Computed values

Crystal  System  Functional  Energy relative to the unstrained cell [meV/atom]  Uniaxial stress, positive in tension [GPa]
rhombohedral bismuth telluride  under uniaxial strain of -3% in the [11-20] direction  rVV10  4.710  -1.404